reaction AlH2(N(CH3)2)* → AlH2* + N(CH3)2* on NiAl(100) by non-spin-polarized r2SCAN+rVV10//rev-vdW-DF2 in VASP (remark: the same calculation in rev-vdW-DF2 missed its lab check; these minima needn't be the lowest) -> ΔE‡_fwd relative to the local minimum adjoining the TS on the reactant side 0.913 eV, intrinsic reverse barrier from the local minimum adjoining the transition state on the product side 0.458 eV
Ge vacancy with added 2 H near the interface of pseudomorphic Si0.5Ge0.5 on Si(001), 3.5 Å from interface 1 on the Si0.5Ge0.5 side by HISS (remark: one site in one model; not checked against measurements) -> defect passivation energy with a reservoir of H2 molecules and a mid-gap Fermi level in Si0.5Ge0.5 (negative for an exothermic reaction) -1.76 eV
LaCl3(10-10) facet, reaction La(CF3COO)3* → La vacancy + La(CF3COO)3(g) at a top La atom (originally bonded to 8 Cl), 1.96 nm² slab cell by rev-vdW-DF2//r2SCAN+rVV10 (remark: not checked against measurements) -> etch product desorption energy 4.56 eV
Al replacing Si near the interface of SiO2 on the polar Al0.25Ga0.75N surfaces, 1.9 Å deep in a-SiO2 on N-face Al0.25Ga0.75N (000-1), interface 2, 1 N + 3 O neighbours by HISS (remark: one site in one model; includes a wider rearrangement of the stack; involves a charge at which the stack's own anions bond to each other; the same calculation in HSE06 missed its lab check) -> effective U for charge state 0 0.59 eV
free-standing 6-cation-layer film of BCT-GaN (P42/mnm) with (100) faces, indices based on a 5.5 × 5.5 × 3.2 Å unit cell, 2×1 supercell, coverage of 4 H2O per 35 Å² on each side by r2SCAN+rVV10 (remark: not checked against measurements) -> formation energy from bulk wurtzite (P63mc) and free H2O molecules at 0 K -146.1 meV per cation, relative energy of the parent bulk structure with respect to wurtzite (P63mc) 125.9 meV per cation
amorphous In-Ga-Zn-O (In:Ga:Zn = 2:3:1), Ga atom (bonded to 5 O; 3.88 Å from the defect) at an O vacancy holding one H (charge +1; as H on metal; the missing O was bonded to 1 In, 1 Ga and 2 Zn; nearest metals Zn at 1.9 Å, Zn at 2.0 Å, Ga at 2.1 Å, In at 2.4 Å and In at 3.3 Å) by DFT (r2SCAN) (remark: not checked against measurements; a learned potential made the glass; without the cell's charged background, about 0.2 eV higher per unit of positive charge; with the core hole its sign may differ) -> initial-state Ga 1s core-level shift (CLS) from the mean Ga binding energy in the defect-free film 0.26 eV, initial-state Ga 1s core-level binding energy shift relative to the same atom in the defect-free structure 0.06 eV
interstitial O near the interface of monoclinic HfO2(001) on amorphous SiO2, 2.3 Å into the monoclinic HfO2 from interface 2, bonded to 3 Hf at charge 0, bonded to 3 Hf at charge -2, Fermi level at the VBM of monoclinic HfO2, against O2 molecules by hybrid DFT (HSE06) (remark: one site in one model; the defect moves or rebonds away from this site; not checked against measurements) -> ΔEf, charge state 0 1.06 eV, ΔEf, charge state -1 3.37 eV
gas-phase proton-transfer reaction MoF5 + H2O2 → Mo(OOH)F4 + HF by ωB97M-V//ωB97X-D3(BJ) (remark: this method missed its lab check on activation energies) -> ΔH‡ (298 K, doublet path, vs. separated reactants) -4.3 kJ mol⁻¹
amorphous ternary oxide containing gallium and zinc in a mole ratio of 5 to 1, Ga atom (with a share of the trapped electrons; neighbours O at 1.89, 1.93 and 1.96 Å; H at 2.13 Å; nearest metal Ga at 2.51 Å; 1.59 Å from the defect) at an O vacancy holding one H (charge -1; as H on metal; the missing O was bonded to 3 Ga; nearest metals Ga at 1.6 Å, Ga at 2.1 Å, Ga at 2.2 Å, Zn at 3.2 Å and Ga at 3.6 Å) by LAK ΔSCF on r2SCAN geometries (remark: not checked against measurements; a learned potential made the glass; metals trap two of the electrons; without the cell's charged background, about 0.2 eV higher per unit of positive charge) -> Ga 2p core-level binding energy shift relative to the Ga average in the defect-free film -0.26 eV
wurtzite Al0.67Sc0.33N(0001) film sandwiched between two Mo(110) electrodes under short-circuit boundary conditions, 8 cation planes thick, ordered alloy with zigzag chains of the rarer cation, bcc Mo strained to fit the film, abrupt single-domain model, with 1/3 N removed and 1/3 O added for each outermost cation at its top interface, polarized away from the top interface by r2SCAN+rVV10 (remark: not checked against measurements; includes any change in the interface's reconstruction) -> uncorrected N-exchange energy of the interface with respect to the stoichiometric interface, N2 and O2 at 0 K -2.63 eV per N replaced
amorphous In-Ga oxide (In:Ga = 3:1), In atom (bonded to 6 O; to 5 O without the defect; 3.79 Å from the defect) at an O vacancy holding two H (charge +2; as one H on metal and a hydroxyl; the missing O was bonded to 4 In; nearest metals In at 2.2 Å, In at 2.2 Å, In at 2.2 Å, In at 2.7 Å and In at 3.8 Å) by DFT (r2SCAN) (remark: not checked against measurements; a learned potential made the glass; without the cell's charged background, about 0.2 eV higher per unit of positive charge; with the core hole its sign may differ) -> initial-state In 1s core-level shift (CLS) from the mean In binding energy in the defect-free film 0.36 eV, initial-state In 1s core-level binding energy shift relative to the same atom in the defect-free structure -0.03 eV
N substituting for O near the interface of SiO2 on Si3N4, interface 2, depth 5.2 Å into a-SiO2, 2 silicon neighbors by HISS (remark: one site in one model; shallow levels aren't counted) -> q(EF = E_VBM), a-Si3N4 0.00 e, defect charge state with the Fermi level at the conduction band edge of amorphous Si3N4 -1 e